First-principles data

DFT (PBEsol) predicts that the (0001) surface of Fe2Ni (P-3m1) (4.8 Å film) has an average nearest-neighbor distance ⟨d_NN⟩ of 2.322 angstrom, a z_max − z_min of the slab's atomic positions of 3.611 angstrom and a shortest interatomic distance d_min of 2.310 angstrom.